DFT results

DFT-LDA predicts that Rb2CdSnCl6(10-10) (R-3) (8.7 Å film) (remark: doubtful: it includes the strain energy of another functional's geometry) has an E_surf of 0.21 J m-2.

BEEF-vdW gives the point defect Mo_Ga in wurtzite gallium arsenide (P6_3mc) (1 in 18) (remark: doubtful: it includes the strain energy of another functional's geometry) a substitution energy E_sub of 2.67 eV.

DFT (PBEsol) predicts that the point defect Mo_W (4-fold site) in ErAgW2O8 (C2/m) (1 in 4) has a lattice constant a of 9.806 Å, a cell length b of 10.66 Å, a lattice parameter c of 7.153 Å, an average distance from the dopant site to its 4 nearest neighbors of 1.819 Å and a lattice volume change on a per-atom basis of -0.257 %.

r²SCAN+rVV10 gives the point defect P_Se in W2SSeTe2 (P3m1) (1 in 4) a lattice constant a of 3.390 Å, a lattice parameter c of 13.41 Å, an average distance from the dopant site to its 3 nearest neighbors of 2.391 Å and a lattice volume change on a per-atom basis of -0.818 %.

MS2 predicts that the (311) surface of Te (Pm-3m) (9.5 Å film) (remark: doubtful: it includes the strain energy of another functional's geometry) has an E_surf of 0.28 J m-2.

r²SCAN+D3(BJ) gives Sb substituting for Ta (13-fold site) in Ta2Se (P4/nmm) (25% Sb) (remark: doubtful: the average over energy may be far from the value at the Fermi level itself, and can even change the other way) a N(E) within ~0.4 eV of EF of 0.520 states/eV per atom.

DD-r²SCANH gives YGaI2Cl2 (P-1) a computed band gap Eg of 3.44 eV.

HSE06 hybrid DFT gives Sc3Ga(311) (Pm-3m) (7.8 Å film) (remark: doubtful: it includes the strain energy of another functional's geometry) an E_surf of 1.32 J m-2.

DFT (PBEsol) predicts that Pd8In(110) (I4/mmm) (11.8 Å film) has a N(E) within ~0.2 eV of EF of 1.273 states/eV per atom.

HSE06 hybrid DFT gives LaBiO4(001) (C2/c) (6.2 Å film) an E_surf of 0.97 J m-2.

DFT-LDA gives δ′-dititanium nitride(101) (14.9 Å film) a vacuum work function of 2.70 eV.

HSE06 hybrid DFT gives Hf2AlC MAX phase(10-10) (8.4 Å film) a N(E) within ~0.2 eV of EF of 0.387 states/eV per atom.